{"formula": "a regular Ga atom (as a self-trapping site) near the interface of amorphous SiO2 on amorphous InGaZnO4 (model 2)", "case": "4.2 Å into the amorphous InGaZnO4 from interface 1, at a site bonded to 4 O", "xc": "HSE06 hybrid DFT", "remark": "one site in one model; shallow levels aren't counted", "equilibrium charge state over the entire bandgap of amorphous InGaZnO₄ [e]": 0.00}
{"formula": "an O vacancy with added 2 F near the interface of amorphous Al2O3 on amorphous InGaZnO4", "case": "6.4 Å into the amorphous InGaZnO4 from interface 1", "xc": "HSE06 hybrid DFT", "remark": "one site in one model; shallow levels aren't counted", "equilibrium charge state over the entire bandgap of amorphous InGaZnO₄ [e]": 0.00}